## SnSSe (P-3m1), on the lattice of ZrSSe
PBE+D3(BJ) results
mean distance to the nearest neighbour: 2.635 Å
mean distance from the Sn site to its 6 nearest neighbours: 2.635 Å

## ReCsN2F2 (C2/c), +2% uniaxial strain along [100], other dimensions held
PBEsol results
mean distance to the nearest neighbour: 2.019 Å
shortest distance from N to its first shell of neighbours: 1.744 Å
longest distance from N to its first shell of neighbours: 1.744 Å

## strontium titanate (SrTiO3) (Amm2), on the lattice of BaTiO3
PBEsol results
mean distance to the nearest neighbour: 2.038 Å
mean distance from the Sr site to its 12 nearest neighbours: 2.838 Å

## VTaTi2O8 (Pmm2), +3% shear strain between [100] and [001]
PBEsol results
mean distance to the nearest neighbour: 1.859 Å
shortest distance from Ti to its first shell of neighbours: 1.812 Å
longest distance from Ti to its first shell of neighbours: 1.987 Å

## alpha-silicon nitride (P31c), +2.4% biaxial strain in the (10-10) plane, other dimensions held
PBE results
mean distance to the nearest neighbour: 1.763 Å
shortest distance from N to its first shell of neighbours: 1.753 Å
longest distance from N to its first shell of neighbours: 1.792 Å

## Ba2TaIrO6 (P4/mmm), +4.5% biaxial strain in the (001) plane, other dimensions held
r2SCAN results
mean distance to the nearest neighbour: 2.210 Å
shortest distance from Ta to its first shell of neighbours: 1.935 Å
longest distance from Ta to its first shell of neighbours: 2.147 Å

## Pd2MnBa (P4/mmm)
PBEsol results
remark: doubtful
mean distance to the nearest neighbour: 2.853 Å

## MoNb3O6 (R3), +1% biaxial strain in the (0001) plane, other dimensions held
r2SCAN results
mean distance to the nearest neighbour: 2.104 Å
shortest distance from O to its first shell of neighbours: 2.097 Å
longest distance from O to its first shell of neighbours: 2.174 Å

## lead metastannate (PbSnO3) (Amm2), +2.25% biaxial strain in the (010) plane, other dimensions held
PBE results
mean distance to the nearest neighbour: 2.136 Å
shortest distance from Pb to its first shell of neighbours: 2.388 Å
longest distance from Pb to its first shell of neighbours: 2.672 Å

## SnNb3Se2S6, nanosheet, +3% biaxial strain in its plane
PBEsol results
mean distance to the nearest neighbour: 2.508 Å
height between the outermost atoms: 3.204 Å
shortest distance from Nb to its first shell of neighbours: 2.461 Å
longest distance from Nb to its first shell of neighbours: 2.651 Å

## bismuth (Bi) (P4/nmm), at 2 GPa
PBEsol results
mean distance to the nearest neighbour: 3.187 Å
shortest distance from Bi to its first shell of neighbours: 3.187 Å

## ordered In0.75Ga0.25P (Amm2), +1.5% biaxial strain in the (001) plane, other dimensions held
PBEsol results
mean distance to the nearest neighbour: 2.477 Å
shortest distance from Ga to its first shell of neighbours: 2.414 Å
longest distance from Ga to its first shell of neighbours: 2.463 Å

## BiGa3Tl3Li (P4mm), +3.6% shear strain between [110] and [001]
PBEsol results
mean distance to the nearest neighbour: 2.924 Å
shortest distance from Bi to its first shell of neighbours: 3.013 Å
longest distance from Bi to its first shell of neighbours: 3.749 Å

## In3GaSbBi3 (Pmm2), +1% uniaxial strain along [100], other dimensions held
PBEsol results
mean distance to the nearest neighbour: 3.059 Å
shortest distance from Bi to its first shell of neighbours: 3.059 Å
longest distance from Bi to its first shell of neighbours: 3.139 Å

## AlB2-type titanium diboride, +2.25% shear strain between [0001] and [1-100]
PBE results
mean distance to the nearest neighbour: 1.952 Å
shortest distance from Ti to its first shell of neighbours: 2.354 Å
longest distance from Ti to its first shell of neighbours: 2.407 Å

## ordered Ge0.5Si0.5O2 (Cmmm), +2.4% uniaxial strain along [001], other dimensions held
PBEsol results
mean distance to the nearest neighbour: 1.819 Å
shortest distance from Ge to its first shell of neighbours: 1.880 Å
longest distance from Ge to its first shell of neighbours: 1.923 Å

## yttrium tantalate (YTaO4) (I41md), on the lattice of ScTaO4
PBE results
mean distance to the nearest neighbour: 1.970 Å
mean distance from the Y site to its 6 nearest neighbours: 2.162 Å

## MoVN2 (P-3m1), +2.4% biaxial strain in the (0001) plane, other dimensions held
PBEsol results
mean distance to the nearest neighbour: 2.111 Å
shortest distance from N to its first shell of neighbours: 2.087 Å
longest distance from N to its first shell of neighbours: 2.185 Å

## In2Sc2YN5 (R3m), +2.4% biaxial strain in the (0001) plane, other dimensions held
LDA results
mean distance to the nearest neighbour: 2.312 Å
shortest distance from In to its first shell of neighbours: 2.331 Å
longest distance from In to its first shell of neighbours: 2.358 Å

## In6Se5S, nanosheet, -1.2% biaxial strain in its plane
PBEsol results
mean distance to the nearest neighbour: 2.591 Å
height between the outermost atoms: 5.424 Å
shortest distance from S to its first shell of neighbours: 2.519 Å
longest distance from S to its first shell of neighbours: 2.519 Å

## cesium germanium iodide (CsGeI3) (Pm-3m), on the lattice of CsSnI3
PBEsol results
mean distance to the nearest neighbour: 3.336 Å
mean distance from the Ge site to its 6 nearest neighbours: 3.081 Å

## lanthanum lutetium oxide (LaLuO3) (P3m1), +1.5% biaxial strain in the (0001) plane, other dimensions held
PBEsol results
mean distance to the nearest neighbour: 2.267 Å
shortest distance from Lu to its first shell of neighbours: 2.110 Å
longest distance from Lu to its first shell of neighbours: 2.211 Å

## YSc2N3 (C2/m), +1.5% biaxial strain in the (001) plane, other dimensions held
PBE results
mean distance to the nearest neighbour: 2.307 Å
shortest distance from Y to its first shell of neighbours: 2.399 Å
longest distance from Y to its first shell of neighbours: 2.406 Å

## L10 FeNi (P4/mmm), +1.8% shear strain between [110] and [001]
PBEsol results
mean distance to the nearest neighbour: 2.460 Å
shortest distance from Ni to its first shell of neighbours: 2.460 Å
longest distance from Ni to its first shell of neighbours: 2.505 Å